Task: estimate the DFT (LDA) result for a (0 0 1) slab of Ge (5.7 Å film, hydrogen-capped).
Answer: surface energy referenced to the bulk and molecular H₂ 0.261 J/m^2

Task: estimate the RPBE result for a (1 1 1) slab of Si (12.6 Å film, hydrogen-capped).
Answer: surface energy referenced to the bulk and molecular H₂ 0.025 J/m^2

Task: estimate the PET-OMAD-S (machine-learned potential) result for the (11-20) surface of SiGe (P-3m1) (7.9 Å film, hydrogen-capped).
Answer: surface energy referenced to the bulk and molecular H₂ 0.216 J/m^2

Q: What does DFT (LDA) give for the (110) surface of 3C-SiC (F-43m) (7.7 Å film, hydrogen-capped) (remark: doubtful: it includes the strain energy of another functional's geometry)?
A: The surface energy referenced to the bulk and molecular H₂ is -0.402 J/m^2.